Compound, Symmetry, Functional, Remark, Energy of mixing from Sr2HfSnO6 and Ca2HfSnO6 in the I4/m structure [meV/atom]
SnHfCaSrO6, I-4, r2SCAN, doubtful: it includes the strain energy of another functional's geometry, 2.003